compound; case; functional; remark; shortest bond length Si-Ni [Å]; longest bond length Si-Ni [Å]; bond length Si-Si [Å]; bond length Si-O (to the adsorbate) [Å]
clean NiSi(010) (Pnma setting, b the shortest axis); "surface Si atom (bonded to 4 Ni and Si, and to O of the adsorbate; 0.1 Å above the adsorbate-free surface's top heavy atom; one of 3 alike) beside intact adsorbed Ti(OMe)4, adsorbed at a surface density of 0.89 × 10¹⁴ per cm²"; r²SCAN+rVV10; "the thin slab distorts; the surface is metastable, as it has a lower form; partly dissociated, with a bond stretched by over 18%"; 2.22; 2.39; 2.48; 1.73